DFT results

[r2SCAN+D4] CaIO6RbSr (space group No. 146), at a pressure of 10 GPa: calculated band gap = 4.10 eV
[WC] CuNa2S4Ta (space group No. 121): calculated band gap = 0.98 eV